Compound	Space group	Case	Functional	Result	measured
Hf3C2S	P6_3/mmc, no. 194	-	DFT (r2SCAN)	bulk modulus 199 GPa	-
CuAgP2N4	I-4, no. 82	-	HSE06+D3	formation energy from the elements -0.23 eV atom⁻¹	-
Ta2CaNaN4	R-3m, no. 166	-	DFT (PBEsol)	theoretical density 8.47 g/cm³; energy relative to competing phases 9 meV per atom; N(EF) 0.27 per eV per atom	-
SnAgEr	P6_3mc, no. 186	-	DFT (r2SCAN)	mean E_vac for a set of vacancies 1.75 eV	-
CoLaSi	P4/nmm, no. 129	(001) face	RPBE	adsorption energy of atomic carbon at the GGA-RPBE level 2.74 eV	-
G-phase Al16Co7Ti6	-	(210) face	DFT (r2SCAN)	γ_surf 2.16 J/m^2	-
Ba2C7O	C2/m, no. 12	-	DFT (r2SCAN)	bulk modulus 90 GPa	-
Hg3TeS2	Cc, no. 9	-	r²SCAN+rVV10	average volume per atom 28.4 Å³ per atom	-
alpha-SnO	P4/nmm	-	DFT (r2SCAN)	theoretical density 6.23 g/cm³; E_coh per atom 4.38 eV atom⁻¹	density 6.45 g/cm³ (given as specific gravity), cohesive energy 837.1 kJ/mol (enthalpy of atomisation at 298.15 K)
CdIn4Sb4Se	R3m	-	hybrid DFT (HSE06)	computed energy gap 0.32 eV	-
RbAgGeF6	P63mc	-	hybrid DFT (HSE06)	computed Eg (direct) 5.10 eV; computed band gap in the presence of spin-orbit coupling 5.01 eV; theoretical density 3.47 g/cm³; energy relative to competing phases 42 meV per atom	-
IrSn10Mg6SbO30	Cm, no. 8	-	hybrid DFT (HSE06)	computed energy gap 1.49 eV	-
MgBa2Cl6	P-3, no. 147	-	r²SCAN+rVV10	computed energy gap 6.08 eV	-
Ga18La12Cs5Ge10	Pmm2, no. 25	-	r²SCAN+rVV10	average volume per atom 29.6 Å³ per atom	-
Bi4GeTe4	P-3m1, no. 164	-	rev-vdW-DF2	average volume per atom 33.2 Å³ per atom	-
Co3UB2	P6/mmm, no. 191	-	DFT (r2SCAN)	bulk modulus 241 GPa	-